DFT results

Q: What does r2SCAN+rVV10 give for Cu(100) on a BaO₂(001) substrate?
A: The minimum atom–atom distance between film and substrate is 1.94 Å and the dipole potential step across the interface is 0.575 eV.

Q: What does r2SCAN+rVV10 give for P63/mmc TaS2(0001) on P-1 Ca2V2O7(001)?
A: The minimum atom–atom distance between film and substrate is 2.74 Å and the dipole potential step across the interface is -0.0825 eV.

Q: What does r2SCAN+rVV10 give for Al(100) on a Sr₃Ti₂O₇(001) substrate?
A: The minimum atom–atom distance between film and substrate is 1.81 Å and the dipole potential step across the interface is 2.91 eV.

Q: What does r2SCAN+rVV10 give for BiAlO₃(112̄0) on a WS₂(0001) substrate?
A: The minimum atom–atom distance between film and substrate is 2.73 Å and the dipole potential step across the interface is 0.0160 eV.

Task: estimate the r2SCAN+rVV10 result for Pm-3m LaZn(100) on Ibam SiSe2(010).
Answer: minimum atom–atom distance between film and substrate 2.84 Å and dipole potential step across the interface -1.65 eV

Q: What does r2SCAN+rVV10 give for P(010) on a Cu₃NbS₄(110) substrate?
A: The minimum atom–atom distance between film and substrate is 2.29 Å.

Task: estimate the r2SCAN+rVV10 result for NiAl(110) on a Te₂SO₇(110) substrate.
Answer: minimum atom–atom distance between film and substrate 1.80 Å and dipole potential step across the interface -0.922 eV

Q: What does r2SCAN+rVV10 give for bcc W(110) on a Sb₂Te₃(0001) substrate?
A: The minimum atom–atom distance between film and substrate is 2.65 Å and the dipole potential step across the interface is 0.635 eV.